Formula; Space group; Method; Mean density of states in a window of roughly ±0.4 eV centred on EF [states/eV per atom]
Sn8Si4Ge11N; Amm2; HSE06; 0.145